Computed values

[HSE06 hybrid DFT] Cu2O (Pn-3m), Zn on Cu's site next to Zn on Cu's site (remark: the host may rearrange around Zn_Cu–Zn_Cu(-1)): E_bind (positive means attraction) for (Zn_Cu-Zn_Cu)^- formed from Zn_Cu^- + Zn_Cu^0 = 1.00 eV
[r2SCAN+rVV10 with HSE06 band edges] BiAsSe3 (P21/m), As vacancy, in the growth that favours it most (remark: By its imaginary polar vibration the perfect crystal would distort at 0 K, and these numbers are for the undistorted form): charge-state +1 formation energy (EF at the VB maximum) = 0.10 eV, charge-state -1 formation energy (EF at the VB maximum) = 0.77 eV, charge-state -3 formation energy (EF at the VB maximum) = 1.07 eV
[r2SCAN with HSE06 band edges] rhombohedral Al6C3N2 (#166), Si_N center, at the allowed chemical potentials that minimize its formation energy: defect formation energy E^f for a mid-gap Fermi level = 3.24 eV
[HSE06 hybrid DFT] monoclinic hafnium dioxide (#14), Cu_i-Si_Hf complex (remark: some electrons of Si_Hf(-2) may be the host's own): E_bind (positive means attraction) for Fermi energy at the conduction band edge = 0.53 eV
[r2SCAN meta-GGA] orthorhombic VO2 (vanadium(IV) oxide) (#61): magnetic polarization J = 0.38 T, spin polarisation at the Fermi level = 100 %
[r2SCAN+rVV10 with HSE06 band edges] rhombohedral BiSiSe3 (#148), Sb_Se center (remark: further charges may be stable): transition level ε(+/−) measured from the VBM = 0.05 eV, transition level ε(+/−) measured down from the CBM = 1.25 eV
[r2SCAN with HSE06 band edges] trigonal AlInAg2O4 (#164), In_Ag center, in equilibrium with the competing phases the host would decompose into (remark: further charges may be stable): defect formation energy E^f for a mid-gap Fermi level = 3.03 eV
[r2SCAN meta-GGA] Mo2O4(P2O7) (Pnma), self-trapped hole: trapping energy = 0.82 eV, trap level above the valence band edge = 2.25 eV, strain energy of the distorted lattice = 1.43 eV, migration barrier = 0.45 eV
[r2SCAN meta-GGA] CaPdPb (P-62m), (10-10) surface, ending in Ca over Pd: surface energy = 0.9 J/m^2
[r2SCAN meta-GGA] rhombohedral Sr3(AsO4)2 (tristrontium diarsenate) (#166), (10-11) facet, top layer half a plane of Sr, then Sr and O: perpendicular relaxation of the outermost strontium atoms away from the slab's central plane = -0.57 Å
[r2SCAN meta-GGA] ZnS0.969O0.031 (#216), statistically disordered mixed crystal: average zinc–sulfur nearest-neighbour (NN) separation = 2.33 Å, average zinc–oxygen nearest-neighbour (NN) separation = 2.04 Å
[r2SCAN with HSE06 band edges] CaPdP2O7 (Imma), F on O's site, site 8h at 0 0.06 0.7: transition level ε(+/0) measured from the VBM = 1.20 eV, transition level ε(+/0) measured down from the CBM = 1.17 eV
[r2SCAN meta-GGA] orthorhombic Mg5Y3(110) slab (#65), top layer 2 Mg, then YMg: E_vac − EF = 3.6 eV
[HSE06 hybrid DFT] orthorhombic ZrOF2 (zirconium oxydifluoride) (#29): computed monolayer energy gap = 5.98 eV
[r2SCAN+rVV10 with HSE06 band edges] triclinic C28H20Br2HgN8O2 (#2), V_Br center (remark: further charges may be stable): ZPL (e⁻ capture at q = 0) = 1.34 eV, lattice reorganization energy λ (e⁻ capture, initial q = 0) = 0.96 eV, average vibrational quantum for electron capture by a centre of charge 0 = 25 meV, classical ΔEb for nonradiative electron capture at charge 0 = 0.04 eV
[r2SCAN meta-GGA] sillimanite (Al2SiO5), (001) facet, top layer AlSiO2, then 2 O: surface energy = 1.6 J/m^2